DFT results

According to r²SCAN+rVV10, WOCl4 adsorbed on a full inhibitor layer of (dimethylamino)trimethylsilane (bound by SiMe3(NMe2) + H* → SiC3H9* + C2H7N; 2.7 per nm²), less one molecule per cell, on amorphous Al$_2$O$_3$ with 7.2 OH per 100 Å² of surface (cell footprint 1.11 nm²) (remark: one patch of a glass that a learned potential made; the adsorbed precursor has a lower state, perhaps behind a barrier; the slab has a lower form) has a shortest chlorine–hydrogen distance, from the molecule to the surface of 2.39 Å, a shortest tungsten–oxygen distance, from the molecule to the surface of 2.08 Å, a W height of the precursor above the pristine layer's top heavy atom of -1.6 Å and a net Bader charge of the adsorbed molecule of -0.21 e.

According to r²SCAN+rVV10, the reaction [C4H11O3Si]H* + HfCl4 → [C4H11O3Si]HfCl3* + HCl at a full inhibitor layer of butyltrihydroxysilane (bound by Si(nBu)(OH)3 → SiC4H11O3* + ½ H2; 5.1 per nm²) on clean Ru(0001) surface (cell footprint 1.57 nm²) has a d(H–Cl) of the reacting pair at the TS of 1.33 Å, a d(Hf–O) of the reacting pair at the TS of 2.00 Å, a d(O–H) of the reacting pair at the TS of 1.73 Å and a d(Hf–Cl) of the reacting pair at the TS of 2.85 Å.

According to transition-state theory on r²SCAN+rVV10, the reaction Ru(chd)(CO)2* + H2 → Ru(chd)(CO)(H2)* + CO on β-Si3N4(0001) with 6.0 OH and 6.0 NH per nm², carrying the product of Ru(chd)(CO)3 → Ru(chd)(CO)2* + CO (1.50 nm² cell, gas at 10 Pa) (remark: not checked against measurements; the reference surface relaxed to a lower form; the slab has a lower form; with estimated vibrations) has a lg(r$_{net}$ / s⁻¹) per site, competing pathways excluded, T = 150 °C of -16.4, a lg(r$_{net}$ / s⁻¹) per site, competing pathways excluded, T = 250 °C of -12.7, a lg(r$_{net}$ / s⁻¹) per site, competing pathways excluded, T = 350 °C of -10.2 and a lg(r$_{net}$ / s⁻¹) per site, competing pathways excluded, T = 450 °C of -8.3.

At the transition-state theory on rev-vdW-DF2//r²SCAN+rVV10 level, the reaction [C4H9S]* + Ru(tmm)(CO)3 → [C4H9S]Ru(tmm)(CO)2* + CO (Ru(tmm)(CO)3 = tricarbonyl(trimethylenemethane)ruthenium) at a full inhibitor layer of butanethiol (bound by BuSH → C4H9S* + H*; 4.4 per nm²) on clean NiSi(010) facet (space group No. 62 in the Pnma setting, shortest lattice vector b) (1.13 nm² slab cell, gas phase at 10 Pa) (remark: not checked against measurements; a higher saddle may lie on the way; from a constrained structure, not a true saddle; the slab has a lower form; with estimated vibrations) shows an Arrhenius parameter E$_a$ for the rate constant from the adsorbed state at 250 °C of 2.84 eV, a log10 of the rate constant from the adsorbed state in s⁻¹ at 250 °C of -16.5, a log10 of the rate constant of the reverse reaction in s⁻¹ at 250 °C of 3.8 and a lg of the reactive collision probability at the surface at 250 °C of -30.4.